{"formula": "GaAl5As6", "sg": "Pmm2", "xc": "rSCAN", "harmonic mean of the directional hole effective masses [m_e]": 0.241}
{"formula": "ordered In₀.₅Ga₀.₅AlO₃", "sg": "R3, rhombohedral", "xc": "GGA-PBEsol", "harmonic mean of the directional hole effective masses [m_e]": 1.818}
{"formula": "RbAgCl2", "sg": "P-3m1", "xc": "GGA-PBE", "remark": "doubtful", "harmonic mean of the directional hole effective masses [m_e]": 1.585}
{"formula": "ordered Cd₀.₄Zn₀.₆Se₀.₂Te₀.₈", "sg": "R3m, rhombohedral", "case": "-0.8% strain applied along the [11̄00] axis", "xc": "GGA-PBEsol", "harmonic mean of the directional hole effective masses [m_e]": 0.219, "E_strain [meV/atom]": 0.368, "σ_uniaxial (tensile > 0) [GPa]": -0.429}
{"formula": "ordered Sn₀.₂₅Si₀.₇₅C", "sg": "P4̄3m, cubic", "case": "-1.6% strain applied along the [111] axis", "xc": "GGA-PBEsol", "harmonic mean of the directional hole effective masses [m_e]": 0.635, "E_strain [meV/atom]": 4.096, "σ_uniaxial (tensile > 0) [GPa]": -6.995}
{"formula": "Rb2HgF4", "sg": "I4/mmm", "case": "at 1 GPa", "xc": "r²SCAN", "harmonic mean of the directional hole effective masses [m_e]": 0.833}
{"formula": "YGaAlN₃", "sg": "P2₁, monoclinic", "xc": "GGA-PBE", "harmonic mean of the directional hole effective masses [m_e]": 1.360}
{"formula": "zincblende InP", "case": "-2% equibiaxial strain in (001)", "xc": "SCAN", "harmonic mean of the directional hole effective masses [m_e]": 0.140, "measured": "unstrained InP (F-43m): hole mass 0.64 m_e"}